Simulation summary

formula, symmetry, case, method, result
LaPdGeN, P4/nmm, -, DFT (r2SCAN), bulk modulus K 128 GPa
Ni3TiSb2(PO4)6, R3, -, r²SCAN+U, ab-plane hole mass 11 m_e; c-axis hole effective mass 44 m_e
Sc6Cu2Au, Immm, -, DFT (r2SCAN), J_s 0.038 T; spin polarization at the Fermi level 1 %
Cu2 Eu3 P4 Zn2, No. 164, -, DFT (r2SCAN), product of resistivity and electron mean free path along the least favourable axis 250 ×10⁻¹⁶ Ω m²; spin polarization P of the electric current 100 %
Ta5Zn, P4/mmm, -, DFT (r2SCAN), imaginary part of the dielectric constant due to interband transitions at 0.5 eV 77; imaginary part of the dielectric constant due to interband transitions at 0.75 eV 57; imaginary part of the dielectric constant due to interband transitions at 1 eV 45; imaginary part of the dielectric constant due to interband transitions at 1.25 eV 30; imaginary part of the dielectric constant due to interband transitions at 1.5 eV 25; imaginary part of the dielectric constant due to interband transitions at 2 eV 20
Br2 Cl1 Tl1, No. 52, -, hybrid DFT (HSE06), "calculated E_g (direct) 2.27 eV; calculated E_g (with SOC) 2.14 eV; calculated direct gap E_g,dir with spin-orbit coupling included 2.21 eV"
B6 Ni21 U2, No. 225, -, DFT (r2SCAN), J_s 0.029 T; spin polarization at the Fermi level 7 %
In1 La9 Sn2, No. 123, tin-119 Mössbauer spectra, DFT (r2SCAN), Sn isomer shift relative to CaSnO3 or SnO2 1.78 mm/s; Sn quadrupole splitting -0.01 mm/s; principal EFG component V_zz at the Sn site 0.181 ×10²¹ V/m²; EFG asymmetry parameter η at the Sn site 0.00
CrAu14Sb, Amm2, -, DFT (r2SCAN), mean Cr Bader volume 11.8 Å3; mean Au Bader volume 18.2 Å3; mean Sb Bader volume 19.1 Å3
Fr2AmBr4, I4/mmm, -, r²SCAN+rVV10 shifted to the HSE06 gap, calculated E_onset − E_g 0.20 eV; direct absorption edge (α = 10 μm⁻¹) 2.97 eV; 589 nm absorption coefficient due to k-conserving transitions 3.3 per μm; ideal PCE at 0.5 μm absorber thickness (direct transitions only) 20.4 %
In1 K1 O6 Te2, No. 62, -, DFT (r2SCAN), effective mass of electrons 2.00 m_e
As2 Cu3 K1 O10, No. 12, -, DFT (r2SCAN), V/N 13.2 Å³ per atom
Ag7 Y2, No. 63, -, DFT (r2SCAN), smallest silver–silver separation d_min 2.71 Å; Y–Ag nearest-neighbor distance 3.13 Å
Li3 Lu1 P2, No. 164, -, DFT (r2SCAN), effective mass of electrons 0.35 m_e
Au1 Rh4 Ti3, No. 123, -, DFT (r2SCAN), imaginary part of the dielectric constant due to interband transitions at 0.5 eV 39; imaginary part of the dielectric constant due to interband transitions at 0.75 eV 39; imaginary part of the dielectric constant due to interband transitions at 1 eV 38; imaginary part of the dielectric constant due to interband transitions at 1.25 eV 34; imaginary part of the dielectric constant due to interband transitions at 1.5 eV 34; imaginary part of the dielectric constant due to interband transitions at 2 eV 33
Cu1 Ga2 Ir4 Ni1, No. 123, -, DFT (r2SCAN), imaginary part of the dielectric constant due to interband transitions at 3 eV 15; imaginary part of the dielectric constant due to interband transitions at 5 eV 7.0